Calculated properties

With r2SCAN ΔSCF on r2SCAN+rVV10 geometries, we obtain for an O atom (in O2; bonded to O, and to C of the surface) of reacted O2 (turned into CH3O2 (with CH3 from the slab, on Si)) on CH3-terminated α-cristobalite SiO2(101) (4.9 Si-CH3/nm²) (adsorption density 0.61 nm⁻²) (remark: its lab check passed, but had no case like this; other products may be lower) an initial-state part of the O 1s shift (relative to the substrate's own line) of 2.15 eV.